Simulation summary

| Compound | Symmetry | System | Functional | Remark | Energy of formation [eV per atom] | measured |
|---|---|---|---|---|---|---|
| Pt5NiCu6 | Immm | - | HSE06 | doubtful: it includes the strain energy of another functional's geometry | -0.12 | - |
| NiAs-type BaO | P63/mmc | - | LDA | doubtful: it includes the strain energy of another functional's geometry | -2.89 | BaO (Fm-3m): formation enthalpy -553.5 kJ/mol |
| W2S5O | C2/m | - | revTPSS | doubtful: it includes the strain energy of another functional's geometry | -0.31 | - |
| TiPd | P4/mmm | - | rev-vdW-DF2 | doubtful: it includes the strain energy of another functional's geometry | -0.54 | - |
| Cu3CaYS4 | P-43m | - | PBEsol | - | -0.83 | - |
| Sc3In2Al3N8 | P3m1 | - | r²SCAN+SOC | - | -1.25 | - |
| Ta2W2O11 | R-3m | free-standing 2D crystal, 1L | HSE06+D3(BJ) | doubtful: it includes the strain energy of another functional's geometry | -2.33 | - |
| MnCo5Ni4 | Pmmm | - | r2SCAN | doubtful | 0.00 | - |
| Hf6GaBi2 | P-62m | - | HSE06 | - | -0.37 | - |
| H-type La2Si2O7 | P-1 | - | HSE06 | - | -3.35 | - |
| CrRh8 | I4/mmm | - | r²SCAN+rVV10 | - | -0.04 | - |
| Ag7Cu3 | P4/mmm | - | PET-OMAD-S (machine-learned potential) | - | 0.03 | - |